First-principles data

Crystal & Symmetry & System & Theory & Remark & Surface energy per unit area [J/m²] & experimental value \\
\hline
beta-Si₃N₄ & - & (0001) slab, 5.8 Å slab & SCAN & doubtful: it includes the strain energy of another functional's geometry & 2.92 & Si3N4 (phase not stated): mean surface energy 1.8 J/m² (clean powder surface) \\
CrSi₂ & I4/mmm & (110) slab, 8.7 Å slab & r2SCAN & doubtful: it includes the strain energy of another functional's geometry & 2.17 & - \\
PtBiTe & P213 & (001) surface, 13.5 Å film & PET-MAD-S 1.6 (machine-learned potential) & - & 0.44 & - \\
FeTeS & Pmn2₁ & (100) slab, 7.2 Å slab & PBEsol & doubtful & 1.20 & - \\
PbCdTe2 & R-3m & (11-20) surface, 6.7 Å film & LDA & - & 0.52 & - \\
Ni2Si & Pnma & (010) surface, 3.7 Å film & PBEsol & - & 2.22 & - \\
MgZnO2 & Cmmm & (100) surface, 15.7 Å film & PBE+U & doubtful: it includes the strain energy of another functional's geometry & 2.86 & - \\
TiO₂ & P3₂21 & (101̄1) slab, 7.8 Å slab & vdW-DF-cx & doubtful: it includes the strain energy of another functional's geometry & 0.32 & TiO2 (rutile, P42/mnm): mean surface energy 2.2 J/m² (calorimetry) \\
HfTiO₄ & Pc & (010) slab, 9.9 Å slab & LDA & doubtful: it includes the strain energy of another functional's geometry & 1.92 & - \\
InGa₃AlAs₅ & Imm2 & (010) slab, 6.1 Å slab & PET-MAD-S 1.6 (machine-learned potential) & - & 0.72 & - \\
W₃Mo₂ & C2/m & (001) slab, 10.0 Å slab & PW91 & doubtful: it includes the strain energy of another functional's geometry & 3.23 & - \\
TiSi₃C₄ & P3m1 & (112̄0) slab, 4.7 Å slab & PBEsol & - & 2.63 & - \\
wurtzite GaSb & P6₃mc & (101̄0) slab, 11.4 Å slab & r2SCAN & - & 0.48 & - \\
IrS2 & Pa-3 & (001) surface, 11.3 Å film & PBE & doubtful: it includes the strain energy of another functional's geometry & 0.42 & - \\
NiFe & R3̄m & (101̄0) slab, 5.1 Å slab & PBE & - & 2.21 & - \\
ZrTaCN & R3m & (112̄0) slab, 9.6 Å slab & MS2 & doubtful: it includes the strain energy of another functional's geometry & 3.00 & - \\